Se-substituted InAs (F-43m, 3.12% Se occupancy on the As site, 5.6×10²⁰ cm⁻³), regular array of uncharged dopant atoms, r2SCAN+rVV10-optimized cell of the undoped host, spin-orbit effects omitted by r²SCAN (remark: not checked against measurements; the sampled k-points may miss some valleys) -> Fermi energy measured from the bottom of the conduction band 1.318 eV
oxygen vacancy in Ru(0001)/amorphous Al$_2$O$_3$/Ru(0001) capacitor stack, N = 10.5×10¹³ cm⁻², a-Al$_2$O$_3$ site coordinated to 4 Al, 9.4 Å from the electrode's outermost plane at interface 1 by LAK (remark: one site in one model) -> defect charge state in electronic equilibrium with the electrode 2 e, defect-to-electrode electron transfer (Bader charge analysis) 1.02
indium gallium zinc oxide (R3m), Nb on the Ga site, ordered structure, +2 charge state, defect concentration 1×10²⁰ cm⁻³, electron-phonon scattering neglected by HSE06 (partly with r2SCAN force constants) + T-matrix and Boltzmann transport (remark: the same calculation in r2SCAN missed its lab check on dopants that give free carriers; the defect's scattering is probably a little low; the real, disordered material conducts heat much less well) -> κ$_L$ (⊥ c, 300 K) 24.9 W/(m K), lattice thermal conductivity along the c axis at room temperature 18.4 W/(m K)
the gas-phase dissociative electron attachment e⁻ + CuCl(N2) → Cu(N2)⁻ + Cl by PBE0-D3(BJ)//ωB97X-D3(BJ) (remark: not checked against measurements) -> thermodynamic threshold energy at 0 K 3.61 eV
β-Si3N4 (P63/m), interstitial Ti, net spin 1 μB at charge -1 and 0 μB at charge -2 by HSE06 + one-dimensional multiphonon theory (remark: one charge is never the lowest (negative U); a lower electronic state was found; such values missed their lab check badly, and real capture can be far faster) -> direct MPE electron capture cross section at room temperature (initial charge -1) 1.3e-17 cm², direct MPE electron capture cross section at 150 K (initial charge -1) 2.1e-18 cm², direct MPE electron capture cross section at 450 K (initial charge -1) 2.8e-17 cm², direct multiphonon rate coefficient for electron capture at room temperature into the defect with initial charge q = -1 1.8e-10 cm³/s, E$_a$ of the electron capture cross section around 300 K, defect initially in charge state -1 0.06 eV
3C-SiC (F-43m), O on C's site next to a vacancy of Si, 3C polytype, charge 0, spin 1, about C3v symmetry, nucleus: C with 3 Si at 1.83 Å, with the most spin, mean of 3 alike by DD-PBE0 on HSE06 geometries -> isotropic ¹³C hyperfine coupling constant 63.9 MHz, dipolar part of the ¹³C hyperfine interaction, (A∥ − A$_{iso}$)/2 22.7 MHz, net unpaired spin inside the atomic Voronoi polyhedron 0.521 electrons
pseudomorphic Pt overlayer on W(110), 3 ML thick by r2SCAN+rVV10 -> E$_{vac}$ − E$_F$ 5.81 eV, shortest distance between the first layer and substrate W atoms 2.69 Å, atoms-in-molecules (AIM) charge per atom of the first layer -0.39 e, size of the outermost atomic layer's Hirshfeld spin moment, per atom 0.00 μB, top-layer d-band center, ε$_d$ − E$_F$ -2.16 eV
zinc-blende GeSi, Pd interstitial, under the most favourable growth conditions for the dopant, Δμ_Pd = -1.02 eV relative to the elemental phase by r2SCAN with HSE06 band edges (remark: a lower state may be missing; the defect may not keep this charge in a larger cell; not checked against measurements) -> formation energy at the VBM for charge state +2 2.31 eV, formation energy at the VBM for charge state +1 2.10 eV
N vacancy near the interface of a Si$_3$N$_4$ layer on the polar faces of Al$_{0.25}$Ga$_{0.75}$N, 1.2 Å into the amorphous Si3N4 from interface 1, the metal face, (0001), of Al0.25Ga0.75N against Si3N4, total charge +2, reaction: H in the N vacancy → the vacancy + H on a nearby anion by HSE06 + transition-state theory with a kT/h prefactor (remark: one path at one site in one model; a higher saddle may be missing; more than one step, with one saddle converged; not checked against measurements) -> base-10 logarithm of the zero-point-corrected forward rate in s⁻¹ at 125 °C -20.4, base-10 logarithm of the zero-point-corrected forward rate in s⁻¹ at 400 °C -6.5
O adatom on freestanding 1L-MoS$_2$ (2H, biaxial strain ε = +4%) by HSE06 (remark: not checked against measurements) -> binding energy of the free neutral atom to the sheet (positive if bound) 3.15 eV
α-cristobalite SiO2(101) with 4.9 single silanols per nm², C atom (in C4H11O2Si; bonded to 2 H, C and Si) of the adsorbed product of the step O-Si(nPr)(OMe)2* + H2O → O-Si(nPr)(OH)(OMe)* + MeOH (earlier: Si(nPr)(OMe)3 binds at O-H and loses OMe as MeOH), coverage 0.61 per nm² by PBEsol ΔSCF on r2SCAN+rVV10 geometries (remark: its lab check passed, but had no case like this; the product may have lower forms) -> BE(C 1s) relative to E$_{vac}$ of the surface prior to adsorption (single-line experimental calibration) 290.08 eV
a-Ga$_2$O$_3$, O atom (of those within 4 Å) whose 1s level changes most at an O vacancy holding two H (charge 0) by LAK on r2SCAN geometries (remark: such values missed their lab check; a learned potential made the glass) -> mean absolute ¹⁷O NQCC (C_Q) of 4 oxygen sites 5.40 MHz, 4-site minimum of the magnitude of C_Q = eQV_zz/h for O-17 4.88 MHz, highest absolute value of C_Q(¹⁷O) across 4 sites 6.13 MHz, ¹⁷O NQCC (C_Q) magnitude scatter (1σ, N = 4 sites) 0.55 MHz
otherwise adsorbate-free Al$_{0.25}$Ga$_{0.75}$N(10-10) surface, reaction NH3(g) + CH3* → NH2* + CH4(g) (exchange with a surface group; the molecule's H atom bonds to the surface group's C atom, and the rest of the molecule stays on the surface) at a surface Ga atom, neighbouring N atom carrying H, lateral cell area 1.29 nm² by r2SCAN+rVV10 (remark: not checked against measurements; one random arrangement of the alloy) -> E$_{ads}$ before reaction (negative = bound) -1.70 eV, overall reaction energy, from separated reactants to separated products -0.47 eV, reaction energy from separated reactants to adsorbed products, before desorption -0.75 eV, energy of desorption of the gaseous product 0.28 eV
bond cleavage in Ta(CH$_3$O)$_3$(NH$_2$)* yielding Ta(CH$_3$O)$_3$(NH)* + H* on ε-TaN(10-11) terminated by N atoms by harmonic transition-state theory on rev-vdW-DF2 (remark: this method missed its lab check on barriers; a stray imaginary mode, so a lower structure may lie near) -> log10(k$_f$/s⁻¹) at 200 °C 3.8, log10(k$_f$/s⁻¹) at 300 °C 5.5, log10(k$_f$/s⁻¹) at 400 °C 6.8, log10 of the reverse rate constant in s⁻¹ at 300 °C, per site at unit coverages -3.2
uncovered (110) face of molybdenum, surface Mo atom (bonded to 10 Mo, and to O of the adsorbate; 0.1 Å above the adsorbate-free surface's top heavy atom) beside intact adsorbed MeOH, surface coverage 0.89 nm⁻² by r2SCAN ΔSCF on r2SCAN+rVV10 geometries (remark: at best metastable, as a reacted form is lower) -> E$_B$(Mo 3d5/2) (E$_F$ = 0, calibrated to one experimental line) 227.91 eV, Mo 3d5/2 binding energy shift relative to the substrate peak 0.01 eV, initial-state term of ΔE$_B$(Mo 3d5/2) relative to the substrate line 0.15 eV, screening component of the substrate-referenced molybdenum 3d5/2 binding-energy shift -0.14 eV
the reaction Al(CH3)3* + RhCl3* → Al(CH3)3Cl* + RhCl2* on Al/Rh-terminated RhAl(110) by harmonic transition-state theory on rev-vdW-DF2 (remark: this method missed its lab check on barriers; close to its periodic image, so may depend on the cell's size; further bonds break past the saddle) -> log10 of the forward rate constant in s⁻¹ at 200 °C, per site at unit coverages 9.3, log10 of the forward rate constant in s⁻¹ at 300 °C, per site at unit coverages 9.7, log10 of the forward rate constant in s⁻¹ at 400 °C, per site at unit coverages 10.0